Computed values

crystal, symmetry, case, method, calculated bandgap energy [eV]
KNaTeBr6, P312, uniaxial strain ∥ [11-20]: +0.5%, DFT (PBEsol), 2.62
ZrNi2Si2, I4/mmm, biaxially strained by +1.2% in the (001) plane, hybrid DFT (HSE06), 0.00
MgTiIrIn, F-43m, -, DFT (r2SCAN), 0.99
V6RuMo, P4/mmm, -, hybrid DFT (HSE06), 0.00
Sc4OSe3, Cmmm, -, DFT (PBEsol), 0.00
BeMgSi2As4, I-42m, -, BEEF-vdW, 0.35
WVN, P3m1, -, hybrid DFT (HSE06), 0.00
BaSrZrS4, P2_1/m, at the lattice parameters of BaSrTiS4, DSH, 3.89
Ba3AsBr3, Pm-3m, -, r²SCAN+D3(BJ), 1.18
AlGa11, Cm, -, hybrid DFT (HSE06), 0.00
Ba2Bi2O2Te3, C2/m, -, DD-RSH-CAM, 1.67
CsRbCdMg2O4, Cm, -, DD-RSH-CAM, 4.60